Simulation summary

Task: estimate the DFT (r2SCAN) result for rhombohedral Ba$_{2}$MgAu$_{6}$Al (space group R$\bar{3}$m, No. 166).
Answer: second-order elastic constant C$_{11}$ 100 GPa, second-order elastic constant C$_{12}$ 50.0 GPa, second-order elastic constant C$_{13}$ 45.8 GPa, second-order elastic constant C$_{33}$ 78.4 GPa, second-order elastic constant C$_{44}$ 10.5 GPa and second-order elastic constant C$_{14}$ -6.1 GPa

Q: What does DFT (r2SCAN) give for CrFeIr2 (space group Pmm2)?
A: The second-order elastic constant C$_{44}$ is 56.9 GPa, the second-order elastic constant C$_{55}$ is 146 GPa and the second-order elastic constant C$_{66}$ is 131 GPa.

Task: estimate the r2SCAN+rVV10 result for Ba3Mg2Cu2Sb4 (space group P-3m1).
Answer: second-order elastic constant C$_{11}$ 92.3 GPa, second-order elastic constant C$_{12}$ 28.3 GPa, second-order elastic constant C$_{13}$ 25.4 GPa, second-order elastic constant C$_{33}$ 75.2 GPa, second-order elastic constant C$_{44}$ 32.5 GPa and second-order elastic constant C$_{14}$ 4.3 GPa

Q: What does DFT (r2SCAN) give for monoclinic Ag$_{2}$In$_{8}$Ga (space group C2/m, No. 12)?
A: The second-order elastic constant C$_{46}$ is 2.2 GPa.

Task: estimate the DFT (r2SCAN) result for SrCa2(TeO3)3 (space group P21).
Answer: second-order elastic constant C$_{11}$ 29.2 GPa, second-order elastic constant C$_{12}$ 16.4 GPa, second-order elastic constant C$_{13}$ 16.2 GPa, second-order elastic constant C$_{22}$ 95.6 GPa, second-order elastic constant C$_{23}$ 18.9 GPa and second-order elastic constant C$_{33}$ 70.3 GPa

Task: estimate the DFT (r2SCAN) result for SrLaCuRuO6 (space group Pc) (remark: elastically unstable).
Answer: second-order elastic constant C$_{44}$ 74.1 GPa, second-order elastic constant C$_{55}$ 72.2 GPa, second-order elastic constant C$_{66}$ -32.5 GPa, second-order elastic constant C$_{15}$ -10.2 GPa, second-order elastic constant C$_{25}$ 5.9 GPa and second-order elastic constant C$_{35}$ -0.5 GPa

Task: estimate the r2SCAN+rVV10 result for C11H11CaNO7 (space group P-1).
Answer: second-order elastic constant C$_{11}$ 39.9 GPa, second-order elastic constant C$_{12}$ 16.0 GPa, second-order elastic constant C$_{13}$ 12.7 GPa, second-order elastic constant C$_{22}$ 63.0 GPa, second-order elastic constant C$_{23}$ 13.0 GPa and second-order elastic constant C$_{33}$ 25.3 GPa

Task: estimate the DFT (r2SCAN) result for orthorhombic Zr$_{3}$Mn$_{4}$Si$_{4}$ (space group Immm, No. 71).
Answer: second-order elastic constant C$_{44}$ 96.2 GPa, second-order elastic constant C$_{55}$ 101 GPa and second-order elastic constant C$_{66}$ 122 GPa

Task: estimate the r2SCAN+U+rVV10 result for monoclinic Co(NO$_{3}$)$_{2}$·2H$_{2}$O (space group P2$_{1}$/c, No. 14).
Answer: second-order elastic constant C$_{44}$ 25.0 GPa, second-order elastic constant C$_{55}$ 13.9 GPa, second-order elastic constant C$_{66}$ 26.5 GPa, second-order elastic constant C$_{15}$ -3.9 GPa, second-order elastic constant C$_{25}$ -7.9 GPa and second-order elastic constant C$_{35}$ -5.3 GPa

Task: estimate the r2SCAN+rVV10 result for orthorhombic Pd$_{2}$Se$_{3}$ (space group Cmcm, No. 63).
Answer: second-order elastic constant C$_{11}$ 78.6 GPa, second-order elastic constant C$_{12}$ 21.7 GPa, second-order elastic constant C$_{13}$ 47.6 GPa, second-order elastic constant C$_{22}$ 33.2 GPa, second-order elastic constant C$_{23}$ 13.5 GPa and second-order elastic constant C$_{33}$ 83.6 GPa

Q: What does DFT (r2SCAN) give for ZrCuIn (space group Cmcm)?
A: The second-order elastic constant C$_{44}$ is 52.8 GPa, the second-order elastic constant C$_{55}$ is 58.4 GPa and the second-order elastic constant C$_{66}$ is 74.8 GPa.

Q: What does DFT (r2SCAN) give for orthorhombic ZrTa$_{2}$NbB$_{4}$ (space group Pmm2, No. 25)?
A: The second-order elastic constant C$_{11}$ is 524 GPa, the second-order elastic constant C$_{12}$ is 153 GPa, the second-order elastic constant C$_{13}$ is 140 GPa, the second-order elastic constant C$_{22}$ is 484 GPa, the second-order elastic constant C$_{23}$ is 142 GPa and the second-order elastic constant C$_{33}$ is 438 GPa.

Q: What does DFT (r2SCAN) give for BaCu2Si (space group Pmmn)?
A: The second-order elastic constant C$_{44}$ is 17.3 GPa, the second-order elastic constant C$_{55}$ is 20.4 GPa and the second-order elastic constant C$_{66}$ is 31.2 GPa.

Q: What does DFT (r2SCAN) give for CaFe2AsP (space group I4mm)?
A: The second-order elastic constant C$_{11}$ is 140 GPa, the second-order elastic constant C$_{12}$ is 39.7 GPa, the second-order elastic constant C$_{13}$ is 38.2 GPa, the second-order elastic constant C$_{33}$ is 69.6 GPa, the second-order elastic constant C$_{44}$ is 20.3 GPa and the second-order elastic constant C$_{66}$ is 55.2 GPa.

Q: What does DFT (r2SCAN) give for orthorhombic YScIr (space group Pnma, No. 62)?
A: The second-order elastic constant C$_{11}$ is 140 GPa, the second-order elastic constant C$_{12}$ is 78.9 GPa, the second-order elastic constant C$_{13}$ is 67.1 GPa, the second-order elastic constant C$_{22}$ is 128 GPa, the second-order elastic constant C$_{23}$ is 87.1 GPa and the second-order elastic constant C$_{33}$ is 120 GPa.

Q: What does DFT (r2SCAN) give for monoclinic HfAgAu$_{4}$ (space group C2/m, No. 12)?
A: The second-order elastic constant C$_{11}$ is 230 GPa, the second-order elastic constant C$_{12}$ is 127 GPa, the second-order elastic constant C$_{13}$ is 72.8 GPa, the second-order elastic constant C$_{22}$ is 245 GPa, the second-order elastic constant C$_{23}$ is 120 GPa and the second-order elastic constant C$_{33}$ is 220 GPa.

Q: What does r2SCAN+U+rVV10 give for monoclinic RbCrCl$_{3}$ (space group C2/c, No. 15)?
A: The second-order elastic constant C$_{11}$ is 36.9 GPa, the second-order elastic constant C$_{12}$ is 12.5 GPa, the second-order elastic constant C$_{13}$ is 10.0 GPa, the second-order elastic constant C$_{22}$ is 39.4 GPa, the second-order elastic constant C$_{23}$ is 9.4 GPa and the second-order elastic constant C$_{33}$ is 43.2 GPa.

Task: estimate the DFT (r2SCAN) result for orthorhombic ScNiAl (space group Pnma, No. 62).
Answer: second-order elastic constant C$_{44}$ 80.4 GPa, second-order elastic constant C$_{55}$ 15.4 GPa and second-order elastic constant C$_{66}$ 56.0 GPa

Q: What does DFT (r2SCAN) give for monoclinic Sn$_{5}$F$_{12}$ (space group P2$_{1}$/c, No. 14)?
A: The second-order elastic constant C$_{46}$ is 1.5 GPa.

Q: What does DFT (r2SCAN) give for monoclinic Y$_{6}$S$_{5}$ (space group C2/m, No. 12)?
A: The second-order elastic constant C$_{11}$ is 148 GPa, the second-order elastic constant C$_{12}$ is 52.1 GPa, the second-order elastic constant C$_{13}$ is 68.1 GPa, the second-order elastic constant C$_{22}$ is 148 GPa, the second-order elastic constant C$_{23}$ is 65.4 GPa and the second-order elastic constant C$_{33}$ is 132 GPa.

Task: estimate the DFT (r2SCAN) result for monoclinic rubidium lithium molybdate (RbLiMoO$_{4}$) (space group Cc, No. 9).
Answer: second-order elastic constant C$_{11}$ 42.4 GPa, second-order elastic constant C$_{12}$ 11.4 GPa, second-order elastic constant C$_{13}$ 11.8 GPa, second-order elastic constant C$_{22}$ 38.5 GPa, second-order elastic constant C$_{23}$ 21.6 GPa and second-order elastic constant C$_{33}$ 45.4 GPa

Task: estimate the r2SCAN+rVV10 result for tetragonal Sn$_{5}$SbTe$_{4}$ (space group I4/mmm, No. 139).
Answer: second-order elastic constant C$_{11}$ 86.9 GPa, second-order elastic constant C$_{12}$ 55.3 GPa, second-order elastic constant C$_{13}$ 6.9 GPa, second-order elastic constant C$_{33}$ 120 GPa, second-order elastic constant C$_{44}$ 13.4 GPa and second-order elastic constant C$_{66}$ 57.3 GPa

Q: What does DFT (r2SCAN) give for K4B10O15(OH)4 (space group C2/c)?
A: The second-order elastic constant C$_{46}$ is -6.1 GPa.

Task: estimate the r2SCAN+rVV10 result for Y5SbAs4 (space group I4/m).
Answer: second-order elastic constant C$_{16}$ 19.6 GPa